Simulation summary

compound & space group & functional & result \\
\hline
VTe & P4/nmm & r2SCAN+rVV10 & occupation n_3d per V atom 3.9; VBM-referenced center of mass of the occupied V 3d partial DOS -1.81 eV; occupation n_5s per Te atom 1.8; VBM-referenced center of mass of the occupied Te 5s partial DOS -11.66 eV; occupation n_5p per Te atom 4.4; VBM-referenced center of mass of the occupied Te 5p partial DOS -3.30 eV \\
Al5Mn2Zr & I4/mmm & DFT (r2SCAN) & zirconium 4d density of states at the Fermi energy per eV per zirconium atom 0.40; manganese 3d density of states at the Fermi energy per eV per manganese atom 0.68; aluminum 3p density of states at the Fermi energy per eV per aluminum atom 0.11 \\